{"compound": "In₄AlGaSb₆", "space_group": "Pm", "method": "MACE-MPA-0 (machine-learned potential)", "bulk modulus [GPa]": 44}
{"compound": "SnZrTeSSe2", "system": "sheet", "method": "SevenNet-0 (machine-learned potential)", "in-plane ⟨Y_2D⟩ [N/m]": 26.78}
{"compound": "(112̄0) Li₂HfF₆ surface", "space_group": "P3̄1m", "system": "film thickness 10.1 Å", "method": "GGA-PBE", "conduction band minimum below the vacuum level [eV]": 2.83}
{"compound": "ordered PtGe₀.₅Si₀.₅", "system": "(100)-oriented slab, t_film ≈ 7 Å, surface ∥ parent {110}_tet, Ti replacing the outermost Ge", "method": "GGA-PBEsol", "density of states within about 0.2 eV of the Fermi energy [states/eV per atom]": 0.526}